[r2SCAN + SOC] BaFeP in P4/nmm: magnetic anisotropy constant = 0.34 MJ/m³, magnetic anisotropy energy = 0.16 meV per magnetic atom